ordered CoSb0.25As0.75 (Pm) by r2SCAN meta-GGA → elastic constant (C46) -0.6 GPa